{"formula": "GaAlMn₂N", "sg": "P4/mmm, tetragonal", "xc": "DFT-PBEsol", "density [g/cm³]": 6.348, "mean distance to the nearest neighbour [Å]": 2.079, "lattice constant a [Å]": 3.917, "lattice constant c [Å]": 3.761, "mean distance from the Al site to its 2 nearest neighbours [Å]": 1.881}
{"formula": "SnY₃N", "sg": "Pm3̄m, cubic", "xc": "DFT-r2SCAN", "density [g/cm³]": 6.032, "lattice constant a [Å]": 4.791}
{"formula": "Na₂PbGeO₄", "sg": "I222, orthorhombic", "xc": "DFT-r2SCAN", "density [g/cm³]": 5.806, "mean distance to the nearest neighbour [Å]": 2.012, "lattice constant a [Å]": 5.751, "lattice constant b [Å]": 5.752, "lattice constant c [Å]": 6.740, "mean distance from the Na site to its 4 nearest neighbours [Å]": 2.220}
{"formula": "SiH₄", "sg": "C2/c, monoclinic", "xc": "rev-vdW-DF2", "density [g/cm³]": 0.851, "mean distance to the nearest neighbour [Å]": 1.492, "lattice constant a [Å]": 8.277, "lattice constant b [Å]": 4.311, "lattice constant c [Å]": 8.011, "β of the conventional cell [°]": 118.7}
{"formula": "Mg2Zn2S3Se", "sg": "R3m", "xc": "DFT-HSE06", "density [g/cm³]": 3.334, "mean distance to the nearest neighbour [Å]": 2.407, "lattice constant a [Å]": 3.967, "lattice constant c [Å]": 38.88, "mean distance from the Mg site to its 4 nearest neighbours [Å]": 2.439}
{"formula": "InSe", "sg": "P6₃mc, hexagonal", "xc": "r²SCAN+D3(BJ)", "density [g/cm³]": 5.433, "mean distance to the nearest neighbour [Å]": 2.643, "lattice constant a [Å]": 4.022, "lattice constant c [Å]": 33.81, "mean distance from the In site to its 4 nearest neighbours [Å]": 2.679, "observed": "InSe (phase not stated): density 5560 kg/m³, or 5.56 g/cm³"}
{"formula": "Ga₂SbPAs₂", "sg": "Imm2, orthorhombic", "xc": "DFT-r2SCAN", "density [g/cm³]": 4.816, "mean distance to the nearest neighbour [Å]": 2.473, "lattice constant a [Å]": 3.997, "lattice constant b [Å]": 12.99, "lattice constant c [Å]": 5.869, "mean distance from the Sb site to its 4 nearest neighbours [Å]": 2.796}
{"formula": "Zr4CuAl", "sg": "P4/mmm", "xc": "DFT-r2SCAN", "density [g/cm³]": 6.295, "mean distance to the nearest neighbour [Å]": 2.921, "lattice constant a [Å]": 3.144, "lattice constant c [Å]": 12.16, "mean distance from the Zr site to its 12 nearest neighbours [Å]": 3.086}
{"formula": "Nb2Rh2AlSb", "sg": "I-42d", "xc": "DFT-HSE06", "density [g/cm³]": 8.131, "mean distance to the nearest neighbour [Å]": 2.577, "lattice constant a [Å]": 6.041, "lattice constant c [Å]": 12.10, "mean distance from the Al site to its 10 nearest neighbours [Å]": 2.838}
{"formula": "C₅H₆N₂O₅", "sg": "P1̄, triclinic", "case": "at p = 4 GPa", "xc": "HSE06+D3", "density [g/cm³]": 2.099, "mean distance to the nearest neighbour [Å]": 1.113, "shortest distance from C to its first shell of neighbours [Å]": 1.074, "longest distance from C to its first shell of neighbours [Å]": 1.484, "change in volume [%]": -16.34}
{"formula": "SnTa₂Te₃S₃", "sg": "Cm, monoclinic", "xc": "r²SCAN+D3(BJ)", "density [g/cm³]": 7.084, "mean distance to the nearest neighbour [Å]": 2.595, "lattice constant a [Å]": 14.11, "lattice constant b [Å]": 3.594, "lattice constant c [Å]": 9.344, "β of the conventional cell [°]": 108.3}
{"formula": "Ni3B2", "sg": "Imma", "xc": "DFT-r2SCAN", "density [g/cm³]": 7.094, "mean distance to the nearest neighbour [Å]": 1.971, "lattice constant a [Å]": 2.714, "lattice constant b [Å]": 5.350, "lattice constant c [Å]": 12.75, "mean distance from the Ni site to its first shell of neighbours [Å]": 2.021, "observed": "Ni3B2 (phase not stated): density 7.5 g/cm³ (pycnometric)"}